Computed values

1. Cl⁻ formation from gaseous CClBr2 by electron-induced ion-pair dissociation, leaving CBr2⁺: PBE0-D3(BJ)//ωB97X-D3(BJ) (remark: not checked against measurements) thermochemical threshold energy at 0 K 8.28 eV
2. gas-phase dissociative electron attachment e⁻ + Rh(MeCp)(C2H4)2 → Rh(C2H4)2⁻ + MeCp: B2GP-PLYP-D3(BJ)//ωB97X-D3(BJ) (remark: not checked against measurements) thermochemical threshold energy at 0 K 2.52 eV